DFT results

Q: What does r2SCAN meta-GGA give for HfFeAl5 (P4/mmm)?
A: The a-axis lattice constant is 4.086 angstrom and the c-axis lattice parameter is 6.652 angstrom.